Cu (Fm-3m), solute Ru on the (111) surface, unreconstructed, with the A step (close-packed, with a square microfacet), on the vicinal (557) surface with terraces 12.4 Å wide, one Ru per 7.6 Å of step, with Ru as an adatom on the terrace, in an hcp hollow / PBEsol / height above the unrelaxed terrace: 1.77 Å / shortest Ru-Cu distance: 2.38 Å
electron-impact ion-pair formation from gas-phase SiFClBr2 giving SiFClBr⁺ and Br⁻ / B2GP-PLYP-D3(BJ)//ωB97X-D3(BJ) (remark: not checked against measurements) / thermochemical threshold energy at 0 K: 8.69 eV
gas-phase dissociation RhCp(C2H4)(CO)⁻ → Rh(C2H4)(CO)⁻ + Cp / ωB97M-V//ωB97X-D3(BJ) (remark: not checked against measurements) / dissociation energy at 0 K: 2.27 eV
reaction SiHOCH(CH2N(CH3)2)(CH3)* → SiOCH(CH2N(CH3)2)(CH3)* + H* on Ni/Si-terminated NiSi(010) (axes b < a < c) / r²SCAN+rVV10//rev-vdW-DF2 (remark: not checked against measurements) / reaction energy (each species adsorbed separately): -0.28 eV
CO precursor or reactant on an unpassivated monoclinic ZrO2(-111) surface, 0.75 intact molecules per nm² / r²SCAN+rVV10 / shortest bond from adsorbate C to surface Zr: 2.56 Å / largest change in C-O bond length on adsorption: -0.004 Å
gaseous InMe(NiPr2)⁺, singlet, cation of: (diisopropylamido)(methyl)indium / ωB97X-D3(BJ) / zero-point energy: 6.312 eV
SiH2I2 on TiN(111) with θ(O) = 1 ML in the next N lattice positions and θ(H) = 1/3 ML on top of the O, 1.08 intact molecules per nm² / r²SCAN+rVV10 (remark: not checked against measurements; an idealized termination) / adsorption energy (negative if bound): -0.60 eV
Ru (P63/mmc, hexagonal), atomic N adsorbate on the (0001)-oriented surface, dense-packed B step with triangular microfacets, non-reconstructed (01-19) vicinal with an A-B-A-B step sequence and 10.5 Å mean step spacing, step-site N* bound to 2 Ru_edge, one every 8.1 Å of step / r²SCAN+rVV10 on rescaled PBEsol geometries (remark: not checked against measurements) / energy relative to its best terrace site: 0.43 eV
complex of W-site vanadium and a neighboring hydrogen adatom in freestanding single-layer 2H-WS2 / rev-vdW-DF2 (remark: the same atoms are lower as another defect; not checked against measurements) / formation energy when neutral (from bcc V, H2 gas and bcc W): 0.33 eV
amorphous In-Ga-Zn oxide (In:Ga:Zn = 2:1:1), O atom (bonded to 3 In and 1 Ga; 3.29 Å from the defect) at an O vacancy holding two H (charge +2; as one H on metal and a hydroxyl; the missing O was bonded to 3 In and 1 Zn; nearest metals Zn at 1.8 Å, In at 2.1 Å, In at 2.4 Å, In at 2.4 Å and Ga at 3.8 Å) / HSE06 on r²SCAN geometries (remark: such values missed their lab check; a learned potential made the glass) / quadrupole coupling C_Q of ¹⁷O: -3.54 MHz
MgF2(110), reaction Mg(CO)2* + 2 F* → Mg vacancy + MgF2(CO)2(g) at a top Mg atom (originally bonded to 5 F), 1.58 nm² cell / r²SCAN+rVV10 (remark: not checked against measurements; a state may be metastable) / desorption energy of the etch product: 4.24 eV
cubic GaAs, interstitial O, with 1 × 10²⁰ cm⁻³ of charge-neutral defects / r²SCAN + T-matrix and Boltzmann transport (remark: this method missed its lab check; rough, as an atom is too loosely held to be harmonic; its structure depends on the supercell's size) / reduction of the lattice thermal conductivity at 300 K: 30 % / added thermal resistivity at 300 K: 9.9 m K/kW
amorphous 1:3:6 indium-gallium-zinc oxide, O atom (bonded to 1 In and 3 Zn; 2.71 Å from the defect) at an O vacancy holding one H (charge +1; as H on metal; the missing O was bonded to 1 Ga and 3 Zn; nearest metals Zn at 1.7 Å, Zn at 1.9 Å, Zn at 2.2 Å, Ga at 2.9 Å and Zn at 2.9 Å) / LAK on r²SCAN geometries (remark: such values missed their lab check; a learned potential made the glass) / quadrupole coupling C_Q of ¹⁷O: 1.50 MHz
adsorbed CHC on the Si-terminated (112) surface of tetragonal MoSi2, cell cross-section 1.24 nm^2 / RPBE//rev-vdW-DF2 (remark: not checked against measurements; the surface itself rearranges; at best metastable in rev-vdW-DF2; a forced packing, past saturation; may be far too high, as forms that rebuild the surface were set aside) / mean formation energy per adsorbate (14.5 per nm², against CH4(g) and H2(g)): 4.85 eV
product complex (PC) for the ligand exchange SiF4(g) + Zn(C2H5)2(g) → SiF3CH2CH3(g) + Zn(C2H5)F(g), singlet state / PBE0-D3(BJ)//ωB97X-D3(BJ) (remark: not checked against measurements) / enthalpy at 298 K relative to the separated reactants: -18.6 kJ/mol
NH2/NH-terminated amorphous Si3N4 (4.3 NH2/nm², 4.3 NH/nm²), reaction [C5HF6O2]* + HfCp(NMe2)3 → NMe2* + [C5HF6O2]Hf(C5H5)(NMe2)2 (HfCp(NMe2)3 = (cyclopentadienyl)tris(dimethylamido)hafnium) at a full inhibitor layer of hexafluoroacetylacetone (enol) (bound by Hhfac + NH2* → C5HO2F6* + NH3; 1.7 per nm²), 10 Pa gas pressure, 1.16 nm² cell / transition-state theory on rev-vdW-DF2//r²SCAN+rVV10 (remark: not checked against measurements; a higher saddle may lie on the way; its edge-sharing tetrahedra may be unusually reactive; one patch of a glass that a learned potential made; the slab has a lower form; with estimated vibrations) / log10 of the rate constant of the reaction from the adsorbed state in s⁻¹ (250 °C): -17.9
*AlClF2 → *AlF2 + *Cl on the Al/Rh-terminated RhAl(110) facet / harmonic transition-state theory on rev-vdW-DF2 (remark: this method missed its lab check on barriers) / log10 of the forward rate constant in s⁻¹ (200 °C): 10.3 / log10 of the forward rate constant in s⁻¹ (300 °C): 10.7 / log10 of the forward rate constant in s⁻¹ (400 °C): 11.0 / log10 of the backward rate constant in s⁻¹ (300 °C, per site at unit coverages): 9.5 / log10 of the reaction probability per collision from the gas (300 °C): 0.0
underdense amorphous InGaZnO4 of density 5.53 g/cm³, Zn atom (bonded to 4 O; 3.54 Å from the defect) at interstitial H (charge -1; as a hydroxyl; nearest metals Zn at 2.3 Å, In at 2.5 Å, In at 2.6 Å, In at 3.0 Å and Ga at 3.5 Å) / r²SCAN (remark: not checked against measurements; a learned potential made the glass; metals trap two of the electrons, and in HSE06 such forms are almost never as stable as charge +1; includes a lasting rearrangement of the glass; without the cell's charged background, about 0.2 eV higher per unit of positive charge; with the core hole its sign may differ) / initial-state Zn 1s binding-energy shift (relative to its element's mean in the defect-free film): -0.64 eV / initial-state Zn 1s binding-energy shift (relative to the same atom without the defect): -0.07 eV
perovskite LaScO3, (001) film at 0% biaxial strain, space group Pnma, pseudocubic axes a ≤ b / r²SCAN+rVV10 (remark: not checked against measurements) / lattice constant a: 4.041 Å / lattice constant b: 4.041 Å / lattice constant c: 4.044 Å / volume per formula unit: 66.04 Å³ / mean bond angle at the anions that join octahedra: 148.7 degrees / largest deviation of a cell angle from 90°: 1.1 degrees
amorphous In-Ga oxide (In:Ga = 1:1), Ga atom (with a share of the trapped electrons; neighbours O at 1.89, 1.90 and 1.92 Å; nearest metal Ga at 2.50 Å; 1.72 Å from the defect) at an O vacancy (charge 0; the missing O was bonded to 3 Ga; nearest metals Ga at 1.5 Å, Ga at 1.7 Å, Ga at 2.5 Å, In at 3.0 Å and Ga at 3.3 Å) / HSE06 ΔSCF on r²SCAN geometries (remark: not checked against measurements; a learned potential made the glass) / core-level Ga 2p binding-energy shift (relative to its element's mean in the defect-free film): -0.47 eV
tetragonal (P42/nmc) Hf0.5Zr0.5O2 with uncompensated vacancies on 4.69% of the O sites, stress-free, one quasi-random Hf16Zr16O61 cell / r²SCAN+rVV10 (remark: not checked against measurements) / Hill bulk modulus: 198 GPa / Hill shear modulus: 71 GPa
gaseous AlMe2(NHtBu), name: (tert-butylamido)dimethylaluminium / B2GP-PLYP-D3(BJ)//ωB97X-D3(BJ) / vertical ionization energy: 8.53 eV
gas-phase DI channel e⁻ + PdO(OH) → 2e⁻ + Pd(OH)⁺ + O / ωB97M-V//ωB97X-D3(BJ) (remark: not checked against measurements; unsure, as CCSD(T) disagrees) / thermochemical threshold energy at 0 K: 11.45 eV
reaction Ru(acac)(CO)2* → Ru(CO)2* + acac* on Al-terminated RuAl(100), acac: acetylacetonate / optB88-vdW//rev-vdW-DF2 (remark: the same calculation in rev-vdW-DF2 missed its lab check; an earlier saddle may be higher) / activation barrier from the adsorbed reactant: 0.24 eV
HF-covered rutile TiO2(110) (1.7 HF/nm², initially bare), reaction HF(g) → HF(surface, split or whole), 1.15 nm^2 surface supercell / RPBE//r²SCAN+rVV10 (remark: not checked against measurements; a rebuilt layer, which a real surface needn't reach; sensitive to the slab's thickness) / mean reaction energy (from zero up to this coverage): -0.99 eV / mean reaction energy (from 0.9 per nm² up to this coverage): -0.97 eV
hydrogen interstitial close to the amorphous HfO2/amorphous SiO2 interface, 2.3 Å from interface 2 in a-SiO2, bonded to 1 O for q = +1 and to 1 Si for q = -1, EF at the VBM of a-HfO2, relative to H2 molecules / r²SCAN (remark: one site in one model; not converged with the cell's size; not checked against measurements) / formation energy (charge -1): 3.08 eV
amorphous 1:1:2 indium-gallium-zinc oxide, Ga atom (bonded to 4 O; 2.83 Å from the defect) at interstitial H (charge +1; as a hydroxyl; nearest metals Ga at 2.4 Å, Zn at 2.6 Å, Zn at 2.8 Å, Ga at 2.8 Å and In at 3.0 Å) / r²SCAN (remark: such values missed their lab check; a learned potential made the glass; the sign means little, as η is near 1) / quadrupole coupling C_Q of ⁷¹Ga: 12.9 MHz / field-gradient asymmetry η: 0.97
nickel silicide (NiSi2), close-packed ledge of type A, with a fourfold microfacet, on (111)-oriented surfaces, fluorite structure, unreconstructed, full Si-Ni-Si trilayer termination, single-layer step on vicinal (112), terrace width 8.8 Å, second most stable edge in PBEsol at midpoint chemical potentials, lowest-coordinated edge atom 5-fold Si, 1 excess Si per period relative to bulk and terraces / PBEsol (remark: the same calculation in r2SCAN+rVV10 missed its lab check) / step formation energy per period (chemical potentials midway between the pure elements' limits): 933 meV / step formation energy per length (chemical potentials midway between the pure elements' limits): 244.8 meV/Å / step formation energy per period (Ni-rich, at pure Ni's chemical potential): 1272 meV / step formation energy per period (Si-rich, at pure Si's chemical potential): 595 meV
the gas-phase dissociation RhF2(OH) → RhF2 + OH / ωB97M-V//ωB97X-D3(BJ) (remark: not checked against measurements) / bond dissociation energy at 0 K: 1.82 eV
ZnO (space group P6_3mc) doped with 8.8×10²⁰ cm⁻³ of Ge replacing 2.08% of the Zn atoms, without spin-orbit coupling, periodic arrangement of neutral dopant atoms, undoped bulk r2SCAN cell dimensions / r²SCAN (remark: not checked against measurements) / number of free electrons per dopant: 2
Zr substituting for Hf at the 180° domain wall on (010) in ferroelectric orthorhombic (Pca2_1) Hf0.5Zr0.5O2, with the tetragonal pattern reversed and the polar layers in register, which is locally Pbca, cations ordered in planes that alternate along c, at +1% biaxial strain across the polar axis, charge 0, defect at (0, 0, 0) of the non-polar parent's cell, one defect per 53 Å² of wall / r²SCAN on r²SCAN+rVV10 geometries (remark: not checked against measurements) / binding energy to the wall (positive if they attract): 0.002 eV / size of its energy difference between the two domains: 0.000 eV
NaSi6 (Cmcm), r2SCAN structure, axes a < b < c / HSE06 / ballistic conductance per area (across the (111) plane): 0.416 ×10¹⁵ S/m²